Crystal, Space group, System, Method, Calculated Eg [eV]
Nb₂MoO₈, "Cmm2, orthorhombic", +3% biaxial strain in the (001) plane, WC, 0.69